Calculated properties

Ba3MoO6 (P21/c) / r2SCAN (remark: has imaginary modes) / most imaginary phonon frequency: -37 cm-1 / highest phonon frequency: 754 cm-1
MgZnZrO4 (Imma), at 300 K / r2SCAN / lattice thermal conductivity: 10 W/(m K) / isotopically pure lattice thermal conductivity: 10 W/(m K) / lattice thermal conductivity in 100 nm grains: 5.8 W/(m K) / lattice thermal diffusivity: 3.8 mm²/s / isochoric heat capacity: 2.73 MJ/(m³ K) / heat capacity weighted anharmonic linewidth percent of frequency: 2.3
Zn2SnGeP4 (I-4) / r2SCAN / largest longitudinal e: 0.04 C/m² / largest longitudinal d: 0.4 pC/N / largest shear d: 1.0 pC/N / size of hydrostatic d: 0.0 pC/N / largest longitudinal g: 3.4 mV m/N / largest thickness coupling k2: 0.0 %
CaAl12O19 (P63/mmc), O 1s core level, reference: IrO2, in space group 136 / r2SCAN / binding energy from the valence band top: 529.43 eV / binding energy shift: -0.57 eV / initial state part of the shift: -3.30 eV / screening part of the shift: 2.73 eV
Hf2RuPdSb2 (I-42d) / r2SCAN / vibrational free energy (50 K): 27 meV/atom / vibrational free energy (100 K): 23 meV/atom / vibrational free energy (200 K): 3 meV/atom / vibrational free energy (298 K): -28 meV/atom / vibrational free energy (600 K): -168 meV/atom / vibrational free energy (1000 K): -413 meV/atom
ZnSeO3 (P21/c), at 300 K / r2SCAN / frequency below which heat is carried in 100 nm grains (50%): 52 cm-1 / frequency below which heat is carried in 100 nm grains (90%): 187 cm-1
Ge4Se3S (P-1), holes / HSE06 with spin–orbit coupling / highest power factor over relaxation time (with a coefficient of at least 100 microvolt per K, 300 K): 12 ×10¹⁰ W/(m K² s)
YbBi2O4Cl (P4/mmm) / r²SCAN and HSE06 / electronic permittivity: 4.88 / ionic permittivity: 16.8 / refractive index: 2.21 / birefringence: 0.131 / reflectance below the gap: 0.142 / electronic polarisability: 17.7 Å³ per formula unit